Computed values

Within r²SCAN+U, Ca2CrTaO6 in P21/m is found to have a conduction-band effective mass along the [101] axis of 0.56 m_0, a conduction-band effective mass along b of 1.4 m_0 and an effective mass of electrons at an angle of 2° to [10−1] of 1.8 m_0. Within r2SCAN, trigonal BaOsTeO6 in P312, #149 is found to have an ab-plane effective electron mass of 0.87 m_0. Within r²SCAN+U, CsCr(AsO4)2 in C2/m is found to have an electron effective mass along a of 1.0 m_0 and a conduction-band effective mass along b of 2.3 m_0. monoclinic tantalum oxide (Ta2O5) in C2/m, #12 was studied in r2SCAN, where its effective mass of electrons at an angle of 2° to the crystallographic c axis equals 0.29 m_0, its conduction-band effective mass along b equals 0.40 m_0 and its conduction-band effective mass 2° off the bc-plane normal equals 3.9 m_0. Within r2SCAN, SrRuO4 in I41/a is found to have an ab-plane effective electron mass of 3.4 m_0 and a me*[001] of 9.6 m_0. monoclinic K4Cu3(HAsO4)2(AsO4)2 in P2_1/c, #14 was studied in r2SCAN, where its effective mass of electrons at an angle of 2° to the crystallographic c axis equals 28 m_0. Within r²SCAN+U, tetragonal lithium uranium oxide (Li3UO4) in I4/mmm, #139 is found to have an ab-plane effective electron mass of 1.8 m_0. triclinic copper molybdenum oxide (CuMoO4) in P-1, #2 was studied in r2SCAN, where its effective electron mass at 9° to the a direction equals 6.2 m_0 and its me* (14° from c*) equals 18 m_0. triclinic sodium iron molybdenum oxide (NaFe2Mo3O12) in P-1, #2 was studied in r²SCAN+U, where its effective electron mass at 3° to the a direction equals 3.6 m_0 and its electron effective mass m* along a direction tilted 10° from the reciprocal axis b* equals 40 m_0. Within r2SCAN, FeSeS in Pmn21 is found to have a me*[001] of 1.4 m_0, a conduction-band effective mass along b of 1.7 m_0 and an electron effective mass along a of 2.4 m_0. orthorhombic magnesium mercury sulfide (MgHgS2) in Pna2_1, #33 was studied in r2SCAN, where its me*[001] equals 0.22 m_0, its conduction-band effective mass along b equals 0.23 m_0 and its electron effective mass along a equals 0.26 m_0. Within r2SCAN, monoclinic promethium terbium sulfide (PmTb3S6) in P2_1/m, #11 is found to have a conduction-band effective mass along b of 0.43 m_0, a me* (2° from c*) of 0.93 m_0 and an effective electron mass at 2° to the a direction of 1.8 m_0.